Calculated properties

[DFT-HSE06] single oxygen vacancy with an added NH unit near the amorphous SiO2/amorphous InGaZnO4 heterointerface, 3.3 Å from interface 1 on the amorphous InGaZnO4 side (remark: one site in one model; includes a wider rearrangement of the stack; a lower structure may be missing; the passivant doesn't stay bonded at the defect; an unsure charge correction; its depth differs with its charge; not checked against measurements): E_bind(NH) (relative to the isolated radical, Fermi energy at the VBM of amorphous InGaZnO4, positive if exothermic) = 7.73 eV, binding energy relative to an isolated NH radical (positive if bound) with the Fermi level at midgap of amorphous InGaZnO4 = 2.48 eV